[DFT-r2SCAN] orthorhombic Fe2MgY6 (space group Immm, no. 71): μ0M = 0.10 T, spin polarization P at the Fermi energy = -20 %